Calculated properties

- TaVSi2Sb2 (space group P4mm, #99): HSE compression modulus 151 GPa
- MgZnPbSnS4 (space group P2/m, #10): MACE-MPA-0 (machine-learned potential) compression modulus 66 GPa